First-principles data

compound & system & functional & remark & ⁷¹Ga QCC (C_Q) [MHz] \\
\hline
reduced-density amorphous InGaZnO$_{4}$ (ρ = 5.24 g cm⁻³) & Ga atom (bonded to 4 O at 1.83 to 1.86 Å), quenched structure 7, no defects & LAK on r2SCAN geometries & such values missed their lab check; a learned potential made the glass & 12.7 \\